LiEr₂NS₂ [P-3m1, #164]
functional: r2SCAN meta-GGA
ρ: 6.69 g cm⁻³
formation energy ΔEcp relative to the most competing phases: 97 meV per atom